{"compound": "YRhPO", "space_group": "P4/nmm", "system": "(101) surface, 10.5 Å film", "method": "WC", "remark": "doubtful", "E_vac − EF [eV]": 4.4}
{"compound": "Ti₄SnPN₂", "space_group": "No. 187", "system": "(112̄0) slab, 6.2 Å slab", "method": "HSE06", "E_vac − EF [eV]": 3.8}
{"compound": "Zn₂Si₃O₈", "space_group": "No. 12", "system": "Siᵢ×, 26-atom simulation cell, with respect to the elemental phases", "method": "GGA-PBEsol", "formation energy E_f [eV]": 3.4}
{"compound": "Al₅NAs₃Sb", "space_group": "No. 8", "method": "PET-OMAD-S (machine-learned potential)", "formation energy [eV per atom]": -0.4}
{"compound": "CoP₂O₇", "space_group": "No. 5", "system": "V_P×, 30-atom supercell", "method": "r²SCAN", "remark": "doubtful", "total magnetization of the cell [Bohr magnetons]": 5.999, "maximum local spin moment [Bohr magnetons]": 1.008}
{"compound": "Hf4GeC2P", "space_group": "P-6m2", "system": "(11-20) surface, 6.6 Å film", "method": "GGA-PBEsol", "E_vac − EF [eV]": 3.5}
{"compound": "BaSrPd₂Te₂", "space_group": "No. 7", "method": "GGA-PBEsol", "cell volume per atom [Å³ per atom]": 27}
{"compound": "RuIr₅", "space_group": "No. 123", "system": "(110) slab, 7.6 Å slab", "method": "LDA", "DOS near EF (about ±0.2 eV) [states/eV per atom]": 1.325}
{"compound": "NaScAsPO₇", "space_group": "No. 1", "method": "r²SCAN", "cell volume per atom [Å³ per atom]": 12}
{"compound": "PtAgCuAl₉", "space_group": "No. 99", "method": "N12", "DOS near EF (about ±0.4 eV) [states/eV per atom]": 0.303}
{"compound": "Ru₂IrRhCo₃", "space_group": "No. 6", "method": "GGA-PBEsol", "DOS near EF (about ±0.4 eV) [states/eV per atom]": 1.232, "electron spin polarization in an energy window around EF [%]": -20.38, "maximum local spin moment [Bohr magnetons]": 1.794, "energy relative to the composition-weighted average of Ru₂Rh₂Co₃ and Ru₂Ir₂Co₃ in their R3m forms [meV atom⁻¹]": -2.302}
{"compound": "PtPd₅As", "space_group": "No. 123", "system": "Ga_As, substitution level 1/4", "method": "r²SCAN", "cell length a [Å]": 3.954, "c-axis lattice parameter [Å]": 6.994, "mean distance between the dopant and its 8 nearest neighbours [Å]": 2.492, "change in cell volume per atom [%]": -0.173}